compound, space group, method, remark, energy of mixing from Ni4AgCuIn2 and Pd4AgCuIn2 in the Pm structure [meV/atom]
Ni5Pd3Ag2Cu2In4, Cm, AM05, doubtful: it includes the strain energy of another functional's geometry, 12.01